According to rev-vdW-DF2, the reaction Zr(C2H5)I3* + H* → ZrI3* + C2H6* on Al-terminated D023-ZrAl3(110) has a length of the breaking Zr-C bond in the transition state of 2.45 Å, a C-H bond length in the transition state (forming bond) of 1.51 Å, a modulus of the imaginary harmonic frequency of the transition structure on a rigid slab of 900 cm⁻¹, a total net Bader charge of the adsorbed species in the TS geometry of -1.24 e and a ΔE_ZPE‡ for the forward reaction of 0.00 eV.